Computed values

a free-standing (-101) film of 8 cation layers cut from monoclinic (P21/c) HfO2 (with 3 × (O replaced by NH) on each face per 35 Å² cell) was studied in HSE06 on r²SCAN+rVV10 geometries (remark: not checked against measurements; sensitive to the arrangement of H; the k-mesh can miss a band edge), where its electron affinity (from the bulk band edge, mean of both faces) equals 0.41 eV.